monoclinic CuY₆Se₃S₂ in C2/m was studied in DFT-HSE06, where its mean density of states in a window of roughly ±0.4 eV centred on EF equals 0.311 states/eV per atom.
Neutral H at an interstitial site (Hᵢ) in hexagonal Ga₂IrBa in P6₃/mmc (32-atom supercell) was studied in AM05, where its mean density of states in a window of roughly ±0.4 eV centred on EF equals 0.661 states/eV per atom.
Within DFT-HSE06, a neutral Sc-on-Al antisite defect (ScAl) in hexagonal Al₂Pt₃Sc in P6₃/mmc (48-atom supercell) is found to have a mean density of states in a window of roughly ±0.4 eV centred on EF of 0.197 states/eV per atom.
A neutral Cu-on-Ni antisite (next to 6 Cu and 6 Ni) in Ni5Cu4 in I4/mmm (27-atom cell) was studied in DFT-r2SCAN, where its mean density of states in a window of roughly ±0.4 eV centred on EF equals 0.922 states/eV per atom, its DOS spin polarization near EF equals -58.43 % and its largest local magnetic moment (spin contribution) equals 0.598 Bohr magnetons.
Substitutional Ag on the Hf site (AgHf) (14-fold site) in orthorhombic AlHf₃N in Cmcm (sublattice concentration 1/18) was studied in DFT-PBEsol, where its mean density of states in a window of roughly ±0.4 eV centred on EF equals 0.537 states/eV per atom.
Within r2SCAN+rVV10, a neutral La vacancy in La3FeAl3Si2 in P31m (27-atom cell) is found to have a mean density of states in a window of roughly ±0.4 eV centred on EF of 0.462 states/eV per atom, a DOS spin polarization near EF of -0.59 %, a net spin magnetisation per cell of 6.655 Bohr magnetons and a largest local magnetic moment (spin contribution) of 2.637 Bohr magnetons.
A neutral B interstitial in HfRhAs in Pnma (24-atom cell) was studied in mBEEF, where its mean density of states in a window of roughly ±0.4 eV centred on EF equals 0.352 states/eV per atom.
Within DFT-r2SCAN, substitutional Ir on the Rh site (IrRh) in cubic CoRhHfSc in F4̄3m (sublattice concentration 1/8) is found to have a mean density of states in a window of roughly ±0.4 eV centred on EF of 0.395 states/eV per atom, a DOS spin polarization near EF of 50.65 %, a net spin magnetisation per cell of 8.258 Bohr magnetons and a largest local magnetic moment (spin contribution) of 1.444 Bohr magnetons.
Mg4Ag5Bi in P4/mmm was studied in DFT (LDA) (remark: doubtful), where its mean density of states in a window of roughly ±0.4 eV centred on EF equals 0.281 states/eV per atom.
Within DFT (LDA), substitutional Bi on the Ge site (BiGe) in rhombohedral Ag₃Ca₄Ge in R3̄m (sublattice concentration 1/4) is found to have a mean density of states in a window of roughly ±0.4 eV centred on EF of 0.451 states/eV per atom.
Ba3SrCa2Tc2O12 in P-4 was studied in MS1, where its mean density of states in a window of roughly ±0.4 eV centred on EF equals 0.547 states/eV per atom.
A neutral Hf-on-Ti antisite defect (HfTi) in hexagonal Ti₂Hf₃Sb₃ in P6₃/mcm (32-atom supercell) was studied in DFT-HSE06, where its mean density of states in a window of roughly ±0.4 eV centred on EF equals 0.625 states/eV per atom.
Within r2SCAN+rVV10, Mn substituting for Ti in MgTiFe4 in F-43m (1 in 4) (remark: doubtful) is found to have a mean density of states in a window of roughly ±0.4 eV centred on EF of 0.807 states/eV per atom, a DOS spin polarization near EF of -44.72 %, a net spin magnetisation per cell of 36.31 Bohr magnetons and a largest local magnetic moment (spin contribution) of 3.812 Bohr magnetons.
tetragonal Zr₅Hf₄Mg in P4/mmm was studied in r2SCAN+SOC, where its mean density of states in a window of roughly ±0.4 eV centred on EF equals 1.191 states/eV per atom.
Within DFT (LDA), hexagonal Pb₂CrHf₆ in P6̄2m is found to have a mean density of states in a window of roughly ±0.4 eV centred on EF of 0.883 states/eV per atom.
Within DFT-PBEsol, hexagonal MoZr₂B₆ in P6/mmm is found to have a mean density of states in a window of roughly ±0.4 eV centred on EF of 0.355 states/eV per atom.